Rh deposition on an Rh(211) substrate by thermal ALD with sequential exposures to Rh(C5H7O2)(CO)2 and O3, doses: 10 Pa for 2 s then 100 Pa for 10 s, with 5 s purges, acac: acetylacetonate; a mean-field microkinetic model on r2SCAN+rVV10//rev-vdW-DF2 (worse than guessing on published processes) (remark: this model missed its lab check; every site acts as a step edge in the model; the precursor already loosens a ligand as it lands; the model has no sink for the precursor's carbon, so any that stays limits growth; no sign that the precursor is stable; saturation is unsure, as dense layers rebuild the surface; the slab's lower magnetic state isn't used); highest temperature of the ALD window (scanned from 50 to 400 °C): 400 °C
thermal ALD of Ru on Ru(0001) from Ru(cymene)(chd), then O2, then NH3, doses: 10 Pa for 2 s then 100 Pa for 10 s then 100 Pa for 10 s, with 5 s purges, chd: 1,3-cyclohexadiene, cymene: p-cymene; a mean-field microkinetic model on rev-vdW-DF2 (worse than guessing on published processes) (remark: this model missed its lab check; the model has no sink for the precursor's carbon, so any that stays limits growth; no sign that the precursor is stable; rests on which adsorbates are assumed to crowd each other; the precursor may go on decomposing, so the real window may end far lower; the film may be impure); highest temperature of the ALD window (scanned from 50 to 400 °C): 400 °C
thermal ALD of Ir on Ir(111) from Ir(EtCp)(CO)2, then O2, doses: 10 Pa for 2 s then 100 Pa for 10 s, with 5 s purges; a mean-field microkinetic model on rev-vdW-DF2 (worse than guessing on published processes) (remark: this model missed its lab check; the precursor already loosens a ligand as it lands; the model has no sink for the precursor's carbon, so any that stays limits growth; no sign that the precursor is stable; rests on which adsorbates are assumed to crowd each other; the precursor may go on decomposing, so the real window may end far lower; the film may be impure; near this end, the outcome rests on a by-product's vapour pressure, which is very unsure); highest temperature of the ALD window (scanned from 50 to 400 °C): 400 °C